Calculated properties

HSE06 hybrid DFT predicts that Ga5NPAs3 [P1, #1] (ordering with P1 symmetry, 45% of pairs unlike) has an E − E(Cm order, 42% unlike pairs) of 2.164 meV per atom.
PBEsol+D3(BJ) gives Be2ZnCd2SSe4 [Cm, #8] (ordering with P1 symmetry, 50% of pairs unlike) (remark: doubtful: it includes the strain energy of another functional's geometry) an E − E(Cm order, 42% unlike pairs) of 5.518 meV per atom.
r2SCAN+SOC predicts that Si3GeC4 [Cm, #8] (ordering with Cm symmetry, 33% of pairs unlike) (remark: doubtful: it includes the strain energy of another functional's geometry) has an E − E(Cm order, 42% unlike pairs) of -0.834 meV per atom.
r2SCAN meta-GGA predicts that Ga2AlB2As5 [Cm, #8] (ordering with Cm symmetry, 50% of pairs unlike) has an E − E(Cm order, 42% unlike pairs) of 0.091 meV per atom.
rev-vdW-DF2 predicts that W2MoSe3STe2 [P1, #1] (ordering with P1 symmetry, 46% of pairs unlike) has an E − E(Cm order, 42% unlike pairs) of 4.302 meV per atom and a directional harmonic mean hole mass ⟨1/mh*⟩⁻¹ of 1.026 m_0.
PET-OMAD-S (machine-learned potential) predicts that the magnesium zinc selenide MgZn3Se4 [Cm, #8] (ordering with Cm symmetry, 46% of pairs unlike) has an E − E(Cm order, 42% unlike pairs) of -1.491 meV per atom.
r2SCAN meta-GGA gives HgIn2PbI3Cl [P1] (Cm order with 37% unlike pairs) an E − E(Cm order, 42% unlike pairs) of 7.715 meV per atom.